ωB97M-V/C-PCM//B3LYP-D4 gives aqueous-phase scission of the indium–nitrogen bond in In(OH)F(H2O)-NHIn(OH)2(H2O) (a molecular model for InN) by the OH⁻ ion (3 more waters included explicitly, 1 mol dm⁻³ etchant, proceeds by hydrolysis) (remark: this method missed its lab check; the metal has fewer neighbors than in many solids, so may react far more easily than its film; the metal may hold too few waters; ωB97M-V's barriers on metals are below measured ones; forms with a further bridge, which can be much lower, were left out) a Gibbs energy barrier at 25 °C (largest rise from the reactants or any minimum reached first) of 48.7 kJ/mol and a log10 of the Eyring rate per bond in s⁻¹ (25 °C, 1 mol/L of etchant) of 4.3.